DFT results

α-cristobalite SiO2(101) with 4.9 single silanols per nm², O atom (in C4H10AlO4; bonded to C and O; accepting an H bond from O) of the adsorbed product of the step O-AlMe(OiPr)* + O3 → O-Al(OiPr)(OOOMe)* (earlier: AlMe2(OiPr) monomer binds at O-H and loses Me as CH4), coverage 0.61 per nm² | r2SCAN ΔSCF on r2SCAN+rVV10 geometries (remark: its lab check passed, but had no case like this; the product may have lower forms) | O 1s initial-state shift vs. the substrate line 2.34 eV
monoclinic HfO2(001) on amorphous SiO2, Si atom (bonded to 3 O at 1.58 to 1.65 Å and 1 Si at 2.30 Å; 1.6 Å from the defect's centre; 2.1 Å into the amorphous SiO2 from the interface) at an O vacancy (charge 0; 3.5 Å into the amorphous SiO2 from the interface) in a stack | HSE06 ΔSCF (remark: atoms' shifts narrowly missed their lab check; one small model of the interface; the frozen core made Si's shifts 12% too large in test molecules) | core-level shift (CLS) of Si 2p from its mean binding energy inside the pristine (defect-free) amorphous SiO2 -1.51 eV